First-principles data

| formula | case | method | remark | lower limit of log10 of the uptake rate on Ru(0001) over that on hydroxylated Si3N4 (250 °C) | lower limit of log10 of the uptake rate on Ru(0001) over that on hydroxylated Si3N4 (350 °C) | upper limit of log10 of the uptake rate on Ru(0001) over that on hydroxylated Si3N4 (250 °C) | upper limit of log10 of the uptake rate on Ru(0001) over that on hydroxylated Si3N4 (350 °C) |
|---|---|---|---|---|---|---|---|
| bare Ru(0001) surface relative to the β-Si$_{3}$N$_{4}$(0001) surface with OH and NH densities of 6.0 and 6.0 nm⁻² | initial uptake of tricarbonyl(trimethylenemethane)ruthenium after the inhibitor 3-hexyne (100 Pa; a layer with a one-molecule gap in each cell wherever it stays), P$_{prec}$ = 10 Pa | transition-state theory on optB88-vdW//r2SCAN+rVV10 (no better than guessing on published processes) | r2SCAN+rVV10 missed its lab check on sticking probabilities; first steps on ideal surfaces, not a film's selectivity; the limits are for a further step that takes 1 s or no time; the slab has a lower form; this approach missed its lab check on selectivity; uptake on Ru(0001) is rough; uptake on hydroxylated Si3N4 may be too low | -2.0 | -1.7 | -0.7 | 0.4 |